## surface reaction SiClF<sub>3</sub>(a) → SiClF<sub>2</sub>(a) + F(a) on the Si termination of hexagonal MoSi<sub>2</sub>(10-11)
RPBE//rev-vdW-DF2 results
remark: not checked against measurements
reaction energy at infinite separation of the adsorbed species: 0.12 eV

## reaction Mo((CH3)3CN)2(N(CH3)2)2* → Mo((CH3)3CN)2(CH3NCH2)(N(CH3)2)* + H* on Mo(321)
rev-vdW-DF2 results
remark: this method puts whole depositions too far uphill
reaction energy at infinite separation of the adsorbed species: -1.52 eV

## amorphous HfO2 with 6.7 OH per nm², reaction O-H* + HfCp2Me2 → O-Hf(C5H5)Me2* + CpH (HfCp2Me2 = bis(cyclopentadienyl)dimethylhafnium) at a full inhibitor layer of aniline (bound by aniline + OH* → C6H6N* + H2O; 4.2 per nm²), less one molecule per cell,, 1.19 nm² cell
ωB97M-V//r²SCAN+rVV10 results
remark: not checked against measurements; a surface atom is drawn up, over an unknown barrier; one patch of a glass that a learned potential made
reaction energy before product desorption, relative to the separated reactants: 0.78 eV
E(separated products) − E(separated reactants): 0.97 eV

## surface reaction CH<sub>3</sub>CHCHCCH_ads → CH<sub>3</sub>CCHCCH_ads + H_ads on IrAl(110), Al/Ir termination
optB88-vdW//rev-vdW-DF2 results
remark: not checked against measurements
reaction energy at infinite separation of the adsorbed species: -0.03 eV